At the hybrid DFT (HSE06) level, ordered Mg0.5Zn0.5TiO3 [R3] (temperature: 300) shows a BTE-predicted c-direction phonon thermal conductivity κ_ph at 300 K in HSE06 of 5.29 W/mK.